Simulation summary

When AgO₂Y (P6₃/mmc, #194) is calculated with DFT-r2SCAN, the lowest zone-center optical phonon frequency (negative if imaginary) is 28.91 cm⁻¹, the average high-frequency dielectric constant is 4.600, the n_avg (long-wavelength limit, mean over directions) is 2.145 and the birefringence Δn (ne − no) is -0.058.

We ran DFT-PBEsol on CNb₃ (Immm, #71) and found that its density of states N(E) averaged over approximately EF ± 0.2 eV is 0.756 states/eV per atom, its ⟨vF⟩ is 3.321 10⁵ m/s, its free-carrier plasma energy averaged over all directions is 4.092 eV and its product of resistivity and electron mean free path, averaged over directions is 11.45 10⁻¹⁶ Ω m².

We ran r2SCAN+D3(BJ)-ATM on LiO₈Ta₃ (Cm, #8) and found that its computed Eg is 3.3 eV.

We ran DFT (LDA) on O3-LiMoO₂ and found that its density of states N(E) averaged over approximately EF ± 0.2 eV is 0.236 states/eV per atom and its ⟨vF⟩ is 6.719 10⁵ m/s.